| formula | symmetry | method | result |
|---|---|---|---|
| BaIr<sub>2</sub>GaGe | P4/nmm, tetragonal | r²SCAN | reflectivity (450 nm) 52 %; reflectivity (550 nm) 48 %; reflectivity (633 nm) 52 %; reflectivity (650 nm) 52 % |
| Rb<sub>4</sub>P<sub>21</sub>I | Cmcm, orthorhombic | r2SCAN+rVV10 | mean Rb Bader volume 29.3 Å3; mean P Bader volume 25.2 Å3; mean I Bader volume 65.1 Å3 |
| Ba<sub>3</sub>ZrRu<sub>2</sub>O<sub>9</sub> | P6<sub>3</sub>/mmc, hexagonal | r²SCAN | ε<sub>2</sub> at 0.5 eV excluding the intraband (Drude) term 4.4; ε<sub>2</sub> at 0.75 eV excluding the intraband (Drude) term 1.7; ε<sub>2</sub> at 1 eV excluding the intraband (Drude) term 4.1; ε<sub>2</sub> at 1.25 eV excluding the intraband (Drude) term 3.1; ε<sub>2</sub> at 1.5 eV excluding the intraband (Drude) term 2.4; ε<sub>2</sub> at 2 eV excluding the intraband (Drude) term 5.1 |
| MnPt<sub>2</sub>Zn<sub>8</sub> | Immm, orthorhombic | r²SCAN | Mn 3d partial density of states at the Fermi level per eV per Mn atom 0.47; Pt 5d partial density of states at the Fermi level per eV per Pt atom 0.14; Zn 3d partial density of states at the Fermi level per eV per Zn atom 0.006 |